Simulation summary

hexagonal close-packed Al
functional: MGGAC
density of states within about 0.4 eV of the Fermi level: 0.366 states/eV per atom

O4TiW in I-4m2, No. 119, F dopant on an O site (next to 2 Ti and 1 W), doped with 5% fluorine
functional: r2SCAN meta-GGA
lattice constant a: 3.908 Å
lattice constant c: 8.843 Å
mean distance from the doped site to its 3 nearest neighbours: 2.144 Å
change in volume per atom: 2.929 %

ordered Hg0.25Zn0.75S0.25Te0.75 in Amm2, No. 38
functional: mBEEF
remark: doubtful: it includes the strain energy of another functional's geometry
formation energy: -0.5 eV per atom

CLa6N2 in P-1, No. 2
functional: HISS
theoretical band gap: 0.0 eV

Ni2AuCu in I-4m2
functional: DFT (PBEsol)
longitudinal speed of sound in a polycrystal: 4.675 km/s
transverse speed of sound in a polycrystal: 2.187 km/s
elastic Debye temperature: 317.8 K

PdRh5Y6 in Cmmm, No. 65, neutral vacancy on the Rh sublattice (site 2 of 3), 36-atom host supercell, chemical potentials taken from the elemental phases
functional: r2SCAN meta-GGA
formation energy: 1.6 eV

Ca4AgCuN2 in Amm2, (010) surface, 3.5 Å film
functional: HISS
remark: doubtful: it includes the strain energy of another functional's geometry
surface energy: 0.9 J/m²

AgGa4Al3 in C2/m
functional: mBEEF
density of states within about 0.2 eV of the Fermi level: 0.382 states/eV per atom